Task: estimate the SevenNet-l3i5 (machine-learned potential) result for In2GaAlSe6 (space group R3, #146) (remark: without LO-TO splitting).
Answer: highest optical phonon frequency at Γ 238 cm^-1